formula, symmetry, case, theory, result
intermetallic SrMg5, P6/mmm, -, vdW-DF3-opt2, bulk modulus 30 GPa
Ge6SnSi3C6, Pm, +1% biaxial strain in the (001) plane, r2SCAN0, calculated band gap 1.56 eV
C3H5AuFAs, P21/m, -, SevenNet-l3i5+D3(BJ) (machine-learned potential), lowest optical phonon at the zone centre (negative if imaginary) -116.1 cm⁻¹
intermetallic TiW, Cmmm, -, EAM (force field), energy relative to the Fd-3m order -56.13 meV/atom
C6H18N8O6Se2, P-1, -, r2SCAN+D3(BJ), mean electron mass 2.09 electron masses
potassium nickel rhodium chloride KNiRhCl6, P-31m, -, PBEsol+SOC, net moment 0.17 μB per atom
intermetallic BaCuZn2, R-3m, -, rSCAN, density of states within about 0.2 eV of the Fermi level 0.624 states/eV per atom; mean Fermi velocity 5.315 10⁵ m/s; energy relative to the Cmcm structure 15.28 meV/atom
BAl4As4Sb, I-4m2, -, SCAN, energy of formation -0.24 eV per atom